DFT results

formula	symmetry	case	theory	remark	result	measured
zinc-blende SiGe	-	+2% (110) biaxial strain	PBEsol on HSE06 bands + SOC	-	direction-averaged μe at 300 K 997.0 cm²/Vs; μn (∥ strain plane, avg., 300 K) 1089 cm²/Vs; electron mobility μe normal to the strain plane at 300 K 813.6 cm²/Vs; isotropically averaged hole mobility (T = 300 K) 3249 cm²/Vs; average μh in the strain plane at 300 K 1373 cm²/Vs; mobility of holes along the normal to the strained plane at T = 300 K 7000 cm²/Vs	-
In2SeS	Cm	+2% uniaxial strain along [010]	PBEsol on HSE06 bands + SOC	-	direction-averaged μe at 300 K 161.1 cm²/Vs; electron mobility parallel to the applied stress at 300 K 130.2 cm²/Vs; mean electron mobility transverse to the applied stress at 300 K 176.6 cm²/Vs; isotropically averaged hole mobility (T = 300 K) 111.3 cm²/Vs; μh along the stress axis at 300 K 107.7 cm²/Vs; μp (⊥ stress, avg., 300 K) 113.1 cm²/Vs	-
ZnS	P6_222, no. 180	-	PBEsol on HSE06 bands + SOC	-	direction-averaged μe at 300 K 412.7 cm²/Vs; μe,ab (300 K) 390.7 cm²/Vs; c-axis component of the electron mobility tensor at 300 K 456.8 cm²/Vs; isotropically averaged hole mobility (T = 300 K) 63.36 cm²/Vs; mobility of holes parallel to the basal plane at T = 300 K 58.18 cm²/Vs; c-axis hole mobility at 300 K 73.72 cm²/Vs	ZnS (cubic, F-43m): hole mobility = 10 cm²/(V s) (298 K); ZnS (phase not stated): electron mobility = 0.0165 m²/(V s) (300 K, pure), hole mobility = 10 cm²/(V s) (single crystal, 300 K), hole mobility = 10 cm²/(V s) (300 K, high-purity); ZnS (wurtzite, P63mc): electron mobility = 165 cm²/(V s) (along c, drift mobility); ZnS (α, wurtzite, P63mc): electron mobility = 165 cm²/(V s) (in the basal plane)
Al2GaN3	I4/mmm, no. 139	+1.6% (001) biaxial strain	PBEsol on HSE06 bands + SOC	-	direction-averaged μe at 300 K 508.2 cm²/Vs; μn (∥ strain plane, avg., 300 K) 596.0 cm²/Vs; electron mobility μe normal to the strain plane at 300 K 332.6 cm²/Vs; isotropically averaged hole mobility (T = 300 K) 129.6 cm²/Vs; average μh in the strain plane at 300 K 116.9 cm²/Vs; mobility of holes along the normal to the strained plane at T = 300 K 155.1 cm²/Vs	-
YSH	P-6m2	+0.8% biaxial strain in the (11-20) plane	PBEsol on HSE06 bands + SOC	-	direction-averaged μe at 300 K 241.8 cm²/Vs; μn (∥ strain plane, avg., 300 K) 218.0 cm²/Vs; electron mobility μe normal to the strain plane at 300 K 289.4 cm²/Vs; isotropically averaged hole mobility (T = 300 K) 282.3 cm²/Vs; average μh in the strain plane at 300 K 240.8 cm²/Vs; mobility of holes along the normal to the strained plane at T = 300 K 365.4 cm²/Vs	-
AlZnAsS	R3m, no. 160	-	PBEsol on HSE06 bands + SOC	-	direction-averaged μe at 300 K 565.3 cm²/Vs; μe,ab (300 K) 528.9 cm²/Vs; c-axis component of the electron mobility tensor at 300 K 638.0 cm²/Vs; μn (∥ strain plane, avg., 300 K) 528.9 cm²/Vs; electron mobility μe normal to the strain plane at 300 K 638.0 cm²/Vs; isotropically averaged hole mobility (T = 300 K) 133.6 cm²/Vs	-
Sn2GeSi5	P-42m	+3% uniaxial strain along [110]	PBEsol on HSE06 bands + SOC	-	direction-averaged μe at 300 K 11310 cm²/Vs; electron mobility parallel to the applied stress at 300 K 13370 cm²/Vs; mean electron mobility transverse to the applied stress at 300 K 10280 cm²/Vs	-
NbRhSn	F-43m	+0.75% uniaxial strain along [111]	PBEsol on HSE06 bands + SOC	-	direction-averaged μe at 300 K 697.2 cm²/Vs; electron mobility parallel to the applied stress at 300 K 709.2 cm²/Vs; mean electron mobility transverse to the applied stress at 300 K 691.2 cm²/Vs	-
In2ScYN4	I-4m2, no. 119	-	PBEsol on HSE06 bands + SOC	-	direction-averaged μe at 300 K 585.4 cm²/Vs; μe,ab (300 K) 462.7 cm²/Vs; c-axis component of the electron mobility tensor at 300 K 830.9 cm²/Vs; μn (∥ strain plane, avg., 300 K) 462.7 cm²/Vs; electron mobility μe normal to the strain plane at 300 K 830.9 cm²/Vs; c-axis hole mobility at 300 K 14.75 cm²/Vs	-
InRbS2	I4/mcm, no. 140	-	PBEsol on HSE06 bands + SOC	-	direction-averaged μe at 300 K 102.2 cm²/Vs; μe,ab (300 K) 86.37 cm²/Vs; c-axis component of the electron mobility tensor at 300 K 133.8 cm²/Vs	-
GeSi3	Pmma	-1% uniaxial strain along [100]	PBEsol on HSE06 bands + SOC	doubtful	direction-averaged μe at 300 K 614.7 cm²/Vs; electron mobility parallel to the applied stress at 300 K 613.7 cm²/Vs; mean electron mobility transverse to the applied stress at 300 K 615.2 cm²/Vs; isotropically averaged hole mobility (T = 300 K) 2475 cm²/Vs; μh along the stress axis at 300 K 5034 cm²/Vs; μp (⊥ stress, avg., 300 K) 1196 cm²/Vs	-
AlInB2N4	Pm, no. 6	-1.5% strain applied along the [001] axis	PBEsol on HSE06 bands + SOC	-	direction-averaged μe at 300 K 135.7 cm²/Vs; electron mobility parallel to the applied stress at 300 K 171.2 cm²/Vs; mean electron mobility transverse to the applied stress at 300 K 117.9 cm²/Vs	-
CaMg2AsSb	P3m1	-	PBEsol on HSE06 bands + SOC	-	direction-averaged μe at 300 K 92.35 cm²/Vs; μe,ab (300 K) 124.1 cm²/Vs; c-axis component of the electron mobility tensor at 300 K 28.93 cm²/Vs; isotropically averaged hole mobility (T = 300 K) 133.7 cm²/Vs; mobility of holes parallel to the basal plane at T = 300 K 168.5 cm²/Vs; c-axis hole mobility at 300 K 63.95 cm²/Vs	-
ZnMg2N2	I4/mmm, no. 139	-3.6% (100) biaxial strain	PBEsol on HSE06 bands + SOC	-	direction-averaged μe at 300 K 287.6 cm²/Vs; μn (∥ strain plane, avg., 300 K) 257.8 cm²/Vs; electron mobility μe normal to the strain plane at 300 K 347.1 cm²/Vs; isotropically averaged hole mobility (T = 300 K) 53.09 cm²/Vs; average μh in the strain plane at 300 K 78.06 cm²/Vs; mobility of holes along the normal to the strained plane at T = 300 K 3.176 cm²/Vs	-
AlCdIrTi	F-43m, no. 216	-	PBEsol on HSE06 bands + SOC	-	direction-averaged μe at 300 K 20.34 cm²/Vs; isotropically averaged hole mobility (T = 300 K) 50.27 cm²/Vs	-
ZrPdSn	F-43m	-	PBEsol on HSE06 bands + SOC	-	direction-averaged μe at 300 K 238.6 cm²/Vs; isotropically averaged hole mobility (T = 300 K) 121.3 cm²/Vs	-
GaYO2S	P4mm, no. 99	-	PBEsol on HSE06 bands + SOC	-	direction-averaged μe at 300 K 218.0 cm²/Vs; μe,ab (300 K) 186.1 cm²/Vs; c-axis component of the electron mobility tensor at 300 K 281.9 cm²/Vs	-
GaAlB2N4	Pm	+1.5% biaxial strain in the (010) plane	PBEsol on HSE06 bands + SOC	-	direction-averaged μe at 300 K 46.06 cm²/Vs; μn (∥ strain plane, avg., 300 K) 56.56 cm²/Vs; electron mobility μe normal to the strain plane at 300 K 25.08 cm²/Vs; isotropically averaged hole mobility (T = 300 K) 107.4 cm²/Vs; average μh in the strain plane at 300 K 37.99 cm²/Vs; mobility of holes along the normal to the strained plane at T = 300 K 246.1 cm²/Vs	-